Simulation summary

According to r2SCAN, a neutral S-site vacancy in YPS (space group #62) (Wyckoff 4c, x = 0.49, y = 0.25, z = 0.69, sulfur-rich) has a formation energy of 3.7 eV. At the r2SCAN level, the (100) surface of CuNbO3F (space group P-1) (ending in F over CuNbO2) shows a surface energy of 0.7 J/m2. According to r2SCAN, a dilute Mn solute in WRu3 (space group #187) (remark: it replaces W; with a chemical potential of 0.0 eV for the replaced atom) has a heat of solution from its element of -0.27 eV. At the r2SCAN level, the (110) surface of RuRh4Al5 (space group P4/mmm) (ending in RuRh4Al5 over RuRh4Al5) shows a tensile surface stress averaged over directions of 3.1 N/m.